Simulation summary

Calculations on Pb2TiFeO6 (P4/mmm) with PET-OMat-S (machine-learned potential) yield a lowest zone-center optical phonon frequency (negative if imaginary) of -143.1 cm-1.

With Stillinger-Weber (force field), we obtain for Zn4S3Se (P3m1) (at p = 4.5 GPa) a lowest zone-center optical phonon frequency (negative if imaginary) of 67.75 cm-1.

With MACE-MPA-0 (machine-learned potential), we obtain for MnNiAg2 (P4/mmm) a lowest zone-center optical phonon frequency (negative if imaginary) of 111.7 cm-1.

With PBEsol, we obtain for B2 CuPd ((001) biaxial strain, ε∥ = +2%, ε⊥ = 0) a lowest zone-center optical phonon frequency (negative if imaginary) of 201.1 cm-1.

Calculations on PdCd3 (Pm-3m) (+3% uniaxial strain along [001], other dimensions held) with vdW-DF2 yield a lowest zone-center optical phonon frequency (negative if imaginary) of 58.44 cm-1.

Calculations on Mg4SiGe (R-3m) (+1.6% biaxial strain in the (0001) plane, other dimensions held) with PET-MAD-S 1.6 (machine-learned potential) yield a lowest zone-center optical phonon frequency (negative if imaginary) of 110.5 cm-1.

With MACE-MPA-0 (machine-learned potential), we obtain for In3O4Br (P4/mmm) a lowest zone-center optical phonon frequency (negative if imaginary) of -74.75 cm-1.

Calculations on w-BN (P63mc) (+2% biaxial strain in the (0001) plane) with r²SCAN yield a lowest zone-center optical phonon frequency (negative if imaginary) of 484.4 cm-1 and a ⟨ε∞⟩ of 4.496. Experiment gives unstrained BN (cubic) an electronic permittivity of 4.5 (polycrystal, 298 K, hot-pressed compact of crystallites, infrared reflectivity oscillator analysis).

With PET-OMat-S (machine-learned potential), we obtain for VOTe (Cmmm) a lowest zone-center optical phonon frequency (negative if imaginary) of 69.58 cm-1.

Calculations on Zr3NbN4 (Cmmm) (+1.12% shear deformation between [001] and [010]) with PET-MAD-S 1.6 (machine-learned potential) yield a lowest zone-center optical phonon frequency (negative if imaginary) of -74.81 cm-1.

Calculations on a sheet of Al2SeS with PBEsol yield a lowest zone-center optical phonon frequency (negative if imaginary) of 69.01 cm-1.

Calculations on ScInN2 (R-3m) with PET-OMAD-S+D3(BJ) (machine-learned potential) yield a lowest zone-center optical phonon frequency (negative if imaginary) of 157.9 cm-1.